Calculated properties

GaAlAsP in R3m, no. 160 | TASK | calculated energy difference ΔE$_g$ between the smallest direct and fundamental band gaps in TASK 0.13 eV
MgIn2GeN4 in Pmn21 | TASK | calculated energy difference ΔE$_g$ between the smallest direct and fundamental band gaps in TASK 0.00 eV
CdSiN2 in Pna21 | TASK | calculated energy difference ΔE$_g$ between the smallest direct and fundamental band gaps in TASK 0.52 eV
SbB3O6 in C2 | TASK | calculated energy difference ΔE$_g$ between the smallest direct and fundamental band gaps in TASK 0.37 eV